DFT results

MoO2Cl2 adsorbed on a full inhibitor layer of (dimethylamino)trimethylsilane (bound by SiMe3(NMe2) + H* → SiC3H9* + C2H7N; 2.5 per nm²) on α-cristobalite SiO2(101) with 4.9 single silanols per nm² (1.63 nm² cell) was studied in r2SCAN+rVV10, where its d_min(O_molecule–H_surface) equals 1.94 angstrom, its precursor Mo height relative to the top of the undisturbed layer (highest heavy atom) equals 1.1 angstrom and its Q_Bader(adsorbate) equals -0.01 e.